Computed values

crystal; case; method; remark; result
Zn segregated at the Σ3 (112)[1-10] symmetric tilt grain boundary in fcc Rh; substituted for Rh where the boundary is most open, one solute atom per 0.71 nm² of grain boundary; r²SCAN; this method missed its lab check; solute binding energy relative to a substitutional site in bulk Rh, negative if bound -0.04 eV
Cr at the Rh/α-Al2O3 coincidence phase boundary, (111) plane of Rh against the Al-terminated (0001) plane of α-Al2O3; one impurity atom per 0.75 nm², near-coincidence match of 3:1 surface cells, in-plane rotation 30°, misfit accommodated by straining Al2O3 -2.2% and -2.2%; RPBE; "not checked against measurements; an idealized interface, with no sites tried inside the Al2O3; the cell's two interfaces act on each other across the thin layer"; impurity segregation energy from substitutional solution in bulk rhodium, energetically most favourable site (negative if bound) -0.28 eV